Formula; Symmetry; System; Theory; Remark; Result
monoclinic HfO2; P21/c; interstitial Mo, net spin 1 μB at charge +3 and 2 μB at charge +2, in a metastable form at charge +2; DD-r²SCAN; "a lower electronic state was found; such values missed their lab check"; emission width at 0 K (electron capture at charge +3) 0.46 eV
diamond cubic Si; No. 227; pair made of a lattice vacancy and a Cl interstitial defect (V(Si)–Cl(i)), total spin moment of 1 μB in the +2 charge state and 0 μB in the +1 charge state; HISS; "may be a broken-symmetry spin state; such values missed their lab check"; "emission width at 0 K (electron capture at charge +2) 0.09 eV; emission width at 0 K (hole capture at charge +1) 0.07 eV"